Calculated properties

- GaInNAs (space group P3m1): DFT-PBEsol formation energy 0.17 eV/atom
- BaSrZrSnO6 (space group P4mm), m/n superlattice, m = 1, n = 1: MACE-MPA-0+D3(BJ) (machine-learned potential) formation energy -2.96 eV/atom
- ZnHgS2 (space group P3m1): DFT-PBEsol formation energy -0.49 eV/atom
- SnGe3TeSe2S (space group Pm), m/n superlattice, m = 1, n = 1: DFT (LDA) (remark: doubtful: it includes the strain energy of another functional's geometry) formation energy -0.22 eV/atom